First-principles data

Rb2PtSe2 (space group Immm) by r²SCAN+rVV10 -> Rb RMS displacement per axis at 298 K 0.139 Å, Pt RMS displacement per axis at 298 K 0.096 Å, Se RMS displacement per axis at 298 K 0.109 Å